Simulation summary

compound, case, method, remark, log K value for the reaction at 25 °C
reaction [SiO2(OH)2]²⁻ + C6H5NO2 ⇌ [SiO2(C6H4NO2)(OH)]²⁻ + H2O in aqueous solution, "ligand, in any protonation state: picolinate", r²SCAN-D4/SMD//B3LYP-D4 with 12 explicit outer waters, "not checked against measurements, and ωB97M-V/SMD's mean absolute error on binding constants is 1.8 log units", -10.9
formation of [MoOF3(H2O)2] and H2O from [MoOF2(OH)(H2O)2] and HF in aqueous solution, -, ωB97M-V/C-PCM//B3LYP-D4 with no outer waters, "not checked against measurements, and ωB97M-V/SMD's mean absolute error on binding constants is 8.1 log units; a structure keeps a stray imaginary mode", 7.2
[MoO3(C2H3O2)(OH)]²⁻(aq) + C2H4O2(aq) ⇌ [MoO3(C2H3O2)2(H2O)]²⁻(aq), "ligand, in any protonation state: acetate", PBE0-D3(BJ)/SMD//B3LYP-D4 with no outer waters, "not checked against measurements, and ωB97M-V/SMD's mean absolute error on binding constants is 8.1 log units", 1.0
the aqueous equilibrium [Hf(C2H3O2)(OH)3(H2O)2] + C2H4O2 ⇌ [Hf(C2H3O2)2(OH)2(H2O)2] + H2O, "ligand, in any protonation state: acetate", LC-ωPBE-D3(BJ)/SMD//B3LYP-D4 with no outer waters, "not checked against measurements, and ωB97M-V/SMD's mean absolute error on binding constants is 8.1 log units", 2.3
reaction of aqueous MoO2(OH)2(H2O) with H3PO4 to form MoO2(H2PO4)(OH)(H2O)2, "ligand, in any protonation state: phosphate", PBE0-D3(BJ)/SMD//B3LYP-D4 with 12 explicit outer waters, "not checked against measurements, and ωB97M-V/SMD's mean absolute error on binding constants is 1.8 log units", 0.1
the aqueous equilibrium [TaO(OH)3(H2O)2] + C6H8O7 ⇌ [Ta(C6H6O7)(OH)3(H2O)] + 2 H2O, "ligand, in any protonation state: citrate", r²SCAN-D4/SMD//B3LYP-D4 with no outer waters, "not checked against measurements, and ωB97M-V/SMD's mean absolute error on binding constants is 8.1 log units", 13.1
[WO4]²⁻(aq) + HF(aq) ⇌ [WO3F(OH)]²⁻(aq), -, PBE0-D3(BJ)/SMD//B3LYP-D4 with 12 explicit outer waters, "not checked against measurements, and ωB97M-V/SMD's mean absolute error on binding constants is 1.8 log units", -1.8
complex formation in water (C6H6O2 + [Ge(OH)6]²⁻ → [Ge(C6H4O2)(OH)4]²⁻ + 2 H2O), "ligand, in any protonation state: catecholate", r²SCAN-D4/SMD//B3LYP-D4 with 12 explicit outer waters, "not checked against measurements, and ωB97M-V/SMD's mean absolute error on binding constants is 1.8 log units", 10.1
ligand substitution in aqueous medium ([TaO(OH)3(H2O)2] + C7H5NO4 ⇄ [Ta(C7H3NO4)(OH)3(H2O)] + 2 H2O), "ligand, in any protonation state: dipicolinate", PBE0-D3(BJ)/SMD//B3LYP-D4 with 12 explicit outer waters, "not checked against measurements, and ωB97M-V/SMD's mean absolute error on binding constants is 1.8 log units", 13.3
formation of [TaF(OH)4(H2O)] and H2O from [TaO(OH)3(H2O)2] and HF in aqueous solution, -, LC-ωPBE-D3(BJ)/SMD//B3LYP-D4 with no outer waters, "not checked against measurements, and ωB97M-V/SMD's mean absolute error on binding constants is 8.1 log units", 11.8
complex formation in water (C6H6O2 + [TiO(OH)4]²⁻ → [TiO(C6H4O2)(OH)2]²⁻ + 2 H2O), "ligand, in any protonation state: catecholate", LC-ωPBE-D3(BJ)/SMD//B3LYP-D4 with no outer waters, "not checked against measurements, and ωB97M-V/SMD's mean absolute error on binding constants is 8.1 log units", 12.9
"substitution step from [NbOF2(OH)2(H2O)]⁻ to [NbOF3(OH)(H2O)]⁻ in water (HF consumed, H2O released)", -, PBE0-D3(BJ)/SMD//B3LYP-D4 with 12 explicit outer waters, "not checked against measurements, and ωB97M-V/SMD's mean absolute error on binding constants is 1.8 log units", 3.9